short-circuited Rh(001)/BaTiO3(001)/Rh(001) capacitor with a tetragonal P4mm film, 16 cation planes thick, ending in TiO2 below and BaO above, fcc Rh strained to fit the film, abrupt single-domain model, polarized toward the top interface
functional: r2SCAN+rVV10
remark: the same calculation in HSE06 missed its lab check
Schottky barrier for electrons Φ_Bn (P away from the contact): 0.44 eV
n-type Schottky barrier with polarisation pointing towards the interface: 0.79 eV
hole barrier height for polarization directed away from the interface: 1.79 eV
hole barrier height for polarization directed toward the interface: 1.44 eV

a shorted capacitor of polar (Pca21) Hf0.5Zr0.5O2 (001) between W(110) electrodes, 8 cation planes thick, ordered alloy, bcc W strained to fit the film, abrupt single-domain model, polarization counted from cubic fluorite, with 1/2 H added for each outermost cation at its top interface, polarized away from the top interface
functional: r2SCAN+rVV10
remark: the same calculation in HSE06 missed its lab check
Schottky barrier for electrons Φ_Bn (P away from the contact): 1.84 eV
n-type Schottky barrier with polarisation pointing towards the interface: 1.91 eV
hole barrier height for polarization directed away from the interface: 2.78 eV
hole barrier height for polarization directed toward the interface: 2.70 eV

short-circuited Pd(001)/PbTiO3(001)/Pd(001) capacitor with a tetragonal P4mm film, 17 cation planes thick, ending in TiO2, fcc Pd strained to fit the film, abrupt single-domain model
functional: TASK on r2SCAN+rVV10 geometries
remark: the same calculation in HSE06 missed its lab check; carriers spilled into the film in r2SCAN+rVV10, so barriers and fields reflect a pinned band edge, not the interface
Schottky barrier for electrons Φ_Bn (P away from the contact): 1.29 eV
n-type Schottky barrier with polarisation pointing towards the interface: 0.04 eV
hole barrier height for polarization directed away from the interface: 1.22 eV
hole barrier height for polarization directed toward the interface: 2.47 eV

ferroelectric o-phase (Pca21) HfO2 (001) layer between two grounded Ta-terminated TaN (111) contacts, 8 cation planes thick, rock-salt TaN strained to fit the film, abrupt single-domain model, polarization counted from cubic fluorite
functional: PBEsol with a finer k-mesh on r2SCAN+rVV10 geometries
remark: the same calculation in HSE06 missed its lab check; an electrode reconstructed
Schottky barrier for electrons Φ_Bn (P away from the contact): 1.07 eV
n-type Schottky barrier with polarisation pointing towards the interface: 1.69 eV
hole barrier height for polarization directed away from the interface: 3.35 eV
hole barrier height for polarization directed toward the interface: 2.73 eV

short-circuited Rh(001)/KNbO3(001)/Rh(001) capacitor with a tetragonal P4mm film, 17 cation planes thick, ending in NbO2, fcc Rh strained to fit the film, abrupt single-domain model
functional: LDA on r2SCAN+rVV10 geometries
remark: the same calculation in HSE06 missed its lab check; sensitive to the k-mesh; carriers spilled into the film in r2SCAN+rVV10, so barriers and fields reflect a pinned band edge, not the interface
Schottky barrier for electrons Φ_Bn (P away from the contact): 0.06 eV
n-type Schottky barrier with polarisation pointing towards the interface: -0.51 eV
hole barrier height for polarization directed away from the interface: 1.46 eV
hole barrier height for polarization directed toward the interface: 2.03 eV

short-circuited ZrB2(0001)/AlN(0001)/ZrB2(0001) capacitor with a wurtzite film and B-terminated electrodes, 8 cation planes thick, AlB2-type ZrB2 strained to fit the film, abrupt single-domain model
functional: r2SCAN+rVV10
remark: the same calculation in HSE06 missed its lab check
Schottky barrier for electrons Φ_Bn (P away from the contact): 2.10 eV
n-type Schottky barrier with polarisation pointing towards the interface: 3.50 eV
hole barrier height for polarization directed away from the interface: 2.87 eV
hole barrier height for polarization directed toward the interface: 1.47 eV

short-circuited thin-film capacitor of (001)-oriented P4mm KNbO3 contacted by the RuO2 planes of two SrRuO3(001) electrodes, 17 cation planes thick, ending in KO, cubic perovskite SrRuO3 strained to fit the film, abrupt single-domain model
functional: TASK on r2SCAN+rVV10 geometries
remark: the same calculation in HSE06 missed its lab check; sensitive to spin
Schottky barrier for electrons Φ_Bn (P away from the contact): 1.49 eV
n-type Schottky barrier with polarisation pointing towards the interface: 0.51 eV
hole barrier height for polarization directed away from the interface: 0.95 eV
hole barrier height for polarization directed toward the interface: 1.93 eV

a shorted capacitor of wurtzite GaN (0001) between Al(111) electrodes, 8 cation planes thick, fcc Al strained to fit the film, single domain
functional: HSE06 band edges on the r2SCAN+rVV10 line-up
remark: this method missed its lab check; an electrode reconstructed; an interface reacted; sensitive to the k-mesh; in GaN, electron barriers came out too high and hole barriers too low
Schottky barrier for electrons Φ_Bn (P away from the contact): 1.01 eV
n-type Schottky barrier with polarisation pointing towards the interface: 1.19 eV
hole barrier height for polarization directed away from the interface: 2.25 eV
hole barrier height for polarization directed toward the interface: 2.07 eV

short-circuited Ru(0001)/HfO2(001)/Ru(0001) capacitor with a polar Pca2_1 film, 8 cation planes thick, hcp Ru strained to fit the film, abrupt single-domain model, polarization counted from cubic fluorite
functional: TASK on r2SCAN+rVV10 geometries
remark: the same calculation in HSE06 missed its lab check; the electrode is strained by up to 6.4%
Schottky barrier for electrons Φ_Bn (P away from the contact): 2.97 eV
n-type Schottky barrier with polarisation pointing towards the interface: 3.25 eV
hole barrier height for polarization directed away from the interface: 2.90 eV
hole barrier height for polarization directed toward the interface: 2.62 eV

a shorted capacitor of tetragonal (P42/nmc) Hf0.5Zr0.5O2 (100) between Mo(110) electrodes, 8 cation planes thick, ordered alloy, clamped to the polar phase's lattice, pseudocubic indices, fourfold axis in the plane along the polar phase's long axis, bcc Mo strained to fit the film, abrupt single-domain model
functional: RPBE on r2SCAN+rVV10 geometries
remark: the same calculation in HSE06 missed its lab check
interfacial E_C − E_F (top and bottom average): 0.99 eV
mean VBO of the two electrode interfaces (E_F − E_V): 3.33 eV

short-circuited Pt(001)/BaTiO3(001)/Pt(001) capacitor with a tetragonal P4mm film, 17 cation planes thick, ending in TiO2, fcc Pt strained to fit the film, abrupt single-domain model
functional: r2SCAN+rVV10
remark: the same calculation in HSE06 missed its lab check; carriers spilled into the film in r2SCAN+rVV10, so barriers and fields reflect a pinned band edge, not the interface
Schottky barrier for electrons Φ_Bn (P away from the contact): 0.31 eV
n-type Schottky barrier with polarisation pointing towards the interface: -0.29 eV
hole barrier height for polarization directed away from the interface: 1.90 eV
hole barrier height for polarization directed toward the interface: 2.50 eV

Pca2_1 Hf0.5Zr0.5O2(001) ferroelectric capacitor with Co-terminated CoSi2(001) electrodes under short-circuit boundary conditions, 8 cation planes thick, ordered alloy, fluorite-type CoSi2 strained to fit the film, abrupt single-domain model, polarization counted from cubic fluorite
functional: self-consistent HSE06 on r2SCAN+rVV10 geometries
remark: the same calculation in HSE06 missed its lab check; the electrode is strained by up to 5.1%; a hybrid is unreliable in the metal
Schottky barrier for electrons Φ_Bn (P away from the contact): 2.04 eV
n-type Schottky barrier with polarisation pointing towards the interface: 3.35 eV
hole barrier height for polarization directed away from the interface: 3.75 eV
hole barrier height for polarization directed toward the interface: 2.44 eV